stannite CuZn₂InS₄
functional: DFT (PBEsol)
ΔH_f: -0.67 eV atom⁻¹

InGaZnO₄ (R3m, #160)
functional: DFT (PBE)
remark: doubtful: it includes the strain energy of another functional's geometry
ΔH_f: -1.56 eV atom⁻¹

CuAl2-type CuIn2 (I4/mcm)
functional: DFT (PBEsol)
remark: doubtful: it includes the strain energy of another functional's geometry
ΔH_f: -0.02 eV atom⁻¹

Mg8SSe4Te3 (P3m1)
functional: DFT (PBE)
ΔH_f: -1.11 eV atom⁻¹

Ni2AgSn (F-43m)
functional: revPBE
ΔH_f: 0.11 eV atom⁻¹

KNbSe3 (R3m)
functional: r2SCAN meta-GGA
ΔH_f: -0.98 eV atom⁻¹

W₂VS₄Se₂, two-dimensional crystal
functional: r2SCAN meta-GGA
remark: doubtful: it includes the strain energy of another functional's geometry
ΔH_f: -0.82 eV atom⁻¹

Sr2CaGa3Si3H3 (R3)
functional: DFT (PBEsol)
ΔH_f: -0.46 eV atom⁻¹

Li2VTe2 (P-4m2)
functional: DFT (PBEsol)
remark: doubtful: it includes the strain energy of another functional's geometry
ΔH_f: -0.46 eV atom⁻¹

C₃Hf₃N₈ (Imm2, #44)
functional: r2SCAN meta-GGA
ΔH_f: -0.19 eV atom⁻¹

Hg₂Zn₂STe₃ (Pm, #6)
functional: PW91
remark: doubtful: it includes the strain energy of another functional's geometry
ΔH_f: -0.29 eV atom⁻¹

HoFe2Al2Ge (P6/mmm)
functional: DFT (PBE)
ΔH_f: -0.36 eV atom⁻¹